DFT results

Task: estimate the r2SCAN+rVV10 result for an O vacancy near the interface of orthorhombic Hf0.5Zr0.5O2(100) on amorphous SiO2 (0.7 Å into the orthorhombic Hf0.5Zr0.5O2 from interface 1, total charge 0, reaction: the O vacancy + H2 → 2 H on its cations) (remark: one path at one site in one model; the H2 is bound to the site; a doubtful saddle; no saddle lies above both ends; more than one step, with one saddle converged; not checked against measurements).
Answer: Ea,rev 1.99 eV